First-principles data

Compound, Symmetry, System, Theory, Remark, Result
2H-aluminum nitride, -, "Si_Al–Y_Al center, lowest-energy configuration for each charge state", r2SCAN, not checked against measurements, "E(-/0) - E_VBM 4.85 eV; pressure coefficient of ε(0/-1) − E_V 21 meV/GPa; shift per unit pressure of the (0/-1) trap depth measured from the conduction band edge, E_C − E_T 21 meV/GPa"
MgZnO2, "Pmc21, orthorhombic", "point defect Pb_Mg, alloy with an ordered atomic arrangement", G0W0 from r2SCAN + r2SCAN relaxation energies, "spin-orbit coupling matters here, and is left out; the host's gap may be too narrow; not converged with the cell's size; not checked against measurements", E(0/+) - E_VBM 2.29 eV
rhombohedral Bi2Se3, R-3m, interstitial K, HSE06 + a hydrogenic model with r2SCAN's band mass, "a lower state may be missing; spin-orbit coupling matters here, and is left out; this method missed its lab check", E(0/+) - E_VBM 0.84 eV; E_CBM - E(0/+) 0.00 eV
OH on S's site in free-standing monolayer WSSe (Janus 2H), -, -, HSE06, such values missed their lab check, E(0/+) - E_VBM 1.58 eV; E_CBM - E(0/+) 0.66 eV; vacuum-referenced (+1/0) charge transition level -4.24 eV; E(-/0) - E_VBM 2.32 eV; E_CBM - E(-/0) -0.08 eV; vacuum-referenced (0/-1) charge transition level -3.50 eV